Calculated properties

formula	symmetry	theory	computed VBM–CBM gap [eV]
Mg2AlNb6C3	Cm	DFT-HSE06	0.00
LaCuAlSi₂	No. 119	mBEEF	0.00